Computed values

Q: What does r2SCAN+rVV10 give for aniline adsorbed on Si(100)-(2×1) with two H per dimer, one on each dimer atom (1.18 nm² of surface per supercell)?
A: The shortest distance from the molecule's C to the surface's H is 2.60 Å.

Task: estimate the r2SCAN+rVV10 result for thiophene adsorbed on methyl-functionalized amorphous SiO₂ (model of SiOCH) with 2.8 Si-CH₃/nm² and 1.4 OH/nm² (1.45 nm² of surface per supercell) (remark: one patch of a glass that a learned potential made; the slab may have a lower form).
Answer: shortest distance from the molecule's C to the surface's H 2.64 Å and net Bader charge of the adsorbed molecule 0.03 e

Q: What does r2SCAN+rVV10 give for bis(cyclopentadienyl)dimethylhafnium adsorbed on OH- and NH-terminated β-Si₃N₄(0001) (6.0 OH/nm², 6.0 NH/nm²) (1.50 nm² of surface per supercell) (remark: the slab has a lower form)?
A: The shortest distance from the molecule's C to the surface's H is 2.15 Å and the net Bader charge of the adsorbed molecule is 0.06 e.

Task: estimate the r2SCAN+rVV10 result for tricarbonyl(trimethylenemethane)ruthenium adsorbed on a full inhibitor layer of (dimethylamino)trimethylsilane (bound by SiMe3(NMe2) + H* → SiC3H9* + C2H7N; 2.5 per nm²), less one molecule per cell, on OH-terminated amorphous HfO₂ (6.7 OH nm⁻²) (1.19 nm² of surface per supercell) (remark: one patch of a glass that a learned potential made).
Answer: shortest distance from the molecule's C to the surface's H 2.45 Å, height of the precursor's Ru above the undisturbed layer's top heavy atom -0.9 Å and net Bader charge of the adsorbed molecule -0.01 e